Q: What does r²SCAN give for BeCdHgSe3(11-20) (P3m1) (6.1 Å slab)?
A: The mean nearest-neighbour distance is 2.405 Å, the geometric slab thickness excluding atomic radii is 4.786 Å and the smallest interatomic separation is 2.156 Å.

Q: What does GGA-PBE give for LiMg2(10-10) (R32) (6.3 Å slab)?
A: The mean nearest-neighbour distance is 3.036 Å, the geometric slab thickness excluding atomic radii is 4.894 Å and the smallest interatomic separation is 3.002 Å.

Task: estimate the r²SCAN result for ordered InP0.5As0.5(11-20) (R-3m) (3.9 Å slab).
Answer: mean nearest-neighbour distance 2.543 Å, geometric slab thickness excluding atomic radii 2.458 Å and smallest interatomic separation 2.521 Å

Task: estimate the GGA-PBEsol result for CeFeSi(100) (P4/nmm) (4.0 Å slab).
Answer: mean nearest-neighbour distance 2.178 Å, geometric slab thickness excluding atomic radii 2.212 Å and smallest interatomic separation 2.133 Å

Q: What does GGA-PBE give for La2Cu2In(101) (P4/mbm) (7.1 Å slab)?
A: The mean nearest-neighbour distance is 2.770 Å, the geometric slab thickness excluding atomic radii is 6.002 Å and the smallest interatomic separation is 2.516 Å.

Task: estimate the GGA-PBEsol result for ordered PbS0.8Se0.2(010) (Immm) (11.9 Å slab).
Answer: mean nearest-neighbour distance 2.760 Å, geometric slab thickness excluding atomic radii 9.312 Å and smallest interatomic separation 2.727 Å

Q: What does GGA-PBE give for ordered TiGe0.5Si1.5(100) (C2) (6.4 Å slab)?
A: The mean nearest-neighbour distance is 2.558 Å, the geometric slab thickness excluding atomic radii is 4.528 Å and the smallest interatomic separation is 2.521 Å.

Q: What does GGA-PBEsol give for TaVC2(110) (P4/mmm) (10.8 Å slab)?
A: The mean nearest-neighbour distance is 2.089 Å, the geometric slab thickness excluding atomic radii is 8.755 Å and the smallest interatomic separation is 1.966 Å.

Q: What does GGA-PBE give for a sheet of ZrTi2Se6?
A: The mean nearest-neighbour distance is 2.592 Å, the thickness excluding van der Waals radii is 3.122 Å, the unit-cell parameter a is 6.284 Å, the mean Ti–neighbor distance (6 nearest neighbors) is 2.581 Å and the mean Zr–neighbor distance (6 nearest neighbors) is 2.678 Å.

Task: estimate the GGA-PBE result for cadmium orthosilicate(010) (Pbam) (4.9 Å slab).
Answer: mean nearest-neighbour distance 1.921 Å, geometric slab thickness excluding atomic radii 3.072 Å and smallest interatomic separation 1.772 Å

Task: estimate the GGA-PBEsol result for MoNi(110) (P4/mmm) (5.5 Å slab).
Answer: mean nearest-neighbour distance 2.529 Å, geometric slab thickness excluding atomic radii 3.606 Å and smallest interatomic separation 2.498 Å

Q: What does GGA-PBE give for titanium monosilicide(100) (Cmmm) (7.3 Å slab)?
A: The mean nearest-neighbour distance is 2.629 Å, the geometric slab thickness excluding atomic radii is 5.505 Å and the smallest interatomic separation is 2.595 Å.

Q: What does r2SCAN+D3(BJ) give for a sheet of SnPt2S6 (C2/m) (number of layers: 1)?
A: The mean nearest-neighbour distance is 2.404 Å, the thickness excluding van der Waals radii is 2.822 Å, the unit-cell parameter a is 3.571 Å and the lattice constant b is 18.46 Å.

Task: estimate the GGA-PBEsol result for B2 HfCo(110) (11.0 Å slab) (remark: not the ground state).
Answer: mean nearest-neighbour distance 2.613 Å, geometric slab thickness excluding atomic radii 8.851 Å and smallest interatomic separation 2.500 Å

Task: estimate the r²SCAN result for the (100) surface of SiC (C2/m) (10.0 Å film).
Answer: mean nearest-neighbour distance 1.723 Å, geometric slab thickness excluding atomic radii 8.355 Å and smallest interatomic separation 1.547 Å

Task: estimate the GGA-PBEsol result for a (0001) film of gallium sesquioxide (~9 Å thick, outermost Ga replaced by Al).
Answer: mean nearest-neighbour distance 1.877 Å, thickness excluding van der Waals radii 6.803 Å and distance from a substituted site to the nearest host atom in the film 1.844 Å

Task: estimate the GGA-PBEsol result for B2 HfRu(110) (Pm-3m) (11.3 Å slab).
Answer: mean nearest-neighbour distance 2.717 Å, geometric slab thickness excluding atomic radii 9.086 Å and smallest interatomic separation 2.630 Å

Q: What does GGA-PBEsol give for the (0001) surface of corundum-type Ti2O3 (R-3c) (4.6 Å film)?
A: The mean nearest-neighbour distance is 1.870 Å, the geometric slab thickness excluding atomic radii is 2.743 Å and the smallest interatomic separation is 1.834 Å.

Q: What does GGA-PBEsol give for the (10-10) surface of Zr3CN2 (P-3m1) (8.5 Å film)?
A: The mean nearest-neighbour distance is 2.139 Å, the geometric slab thickness excluding atomic radii is 7.112 Å and the smallest interatomic separation is 2.026 Å.

Task: estimate the r²SCAN result for corundum-type diindium trioxide(0001) (12.1 Å slab).
Answer: mean nearest-neighbour distance 2.090 Å, geometric slab thickness excluding atomic radii 10.08 Å and smallest interatomic separation 1.991 Å

Task: estimate the DFT-LDA result for rock-salt cadmium monoxide(001) (16.3 Å slab).
Answer: mean nearest-neighbour distance 2.324 Å, geometric slab thickness excluding atomic radii 13.98 Å and smallest interatomic separation 2.317 Å

Q: What does r²SCAN give for nickel diantimonide(010) (Pnnm) (9.4 Å slab)?
A: The mean nearest-neighbour distance is 2.498 Å, the geometric slab thickness excluding atomic radii is 8.044 Å and the smallest interatomic separation is 2.454 Å.

Q: What does DFT-LDA give for the (001) surface of rock-salt CdS (Fm-3m) (8.1 Å film)?
A: The mean nearest-neighbour distance is 2.625 Å, the geometric slab thickness excluding atomic radii is 5.401 Å and the smallest interatomic separation is 2.581 Å.

Q: What does GGA-PBEsol give for bismuth iron oxide(11-20) (R3c) (5.5 Å slab) (remark: not the ground state)?
A: The mean nearest-neighbour distance is 1.927 Å, the geometric slab thickness excluding atomic radii is 4.423 Å and the smallest interatomic separation is 1.771 Å.